Simulation summary

1. amorphous In-Ga-Zn oxide (In:Ga:Zn = 1:2:1), O atom (bonded to 2 Ga and 1 Zn; 3.75 Å from the defect) at interstitial H (charge +1; as a hydroxyl; nearest metals Ga at 2.4 Å, Ga at 2.4 Å, Ga at 2.7 Å, Ga at 2.8 Å and Ga at 3.2 Å): LAK on r²SCAN geometries (remark: such values missed their lab check; a learned potential made the glass; includes a lasting rearrangement of the glass) quadrupole coupling C_Q of ¹⁷O 2.66 MHz
2. Nb-doped 2H-WSe2 (P63/mmc) with 2% of W sites substituted (3.2×10²⁰ cm⁻³), layered bulk, neutral dopants in a periodic supercell, undoped r2SCAN+rVV10 lattice parameters, without SOC: LAK on r²SCAN+rVV10 geometries (remark: not checked against measurements) dopant scattering potential for holes (rms matrix element times cell volume, between states 1.16 Å⁻¹ apart and 0.22 eV from the band edge) 17 eV Å³